Crystal; Space group; Method; Saturation magnetization [T]; Electron spin polarisation at εF [%]
trigonal Ce3SbSe2; P-3m1, No. 164; r²SCAN+rVV10; 0.23; 37
hexagonal CrSe8Ta3; P-6m2, No. 187; r²SCAN+rVV10; 0.035; -10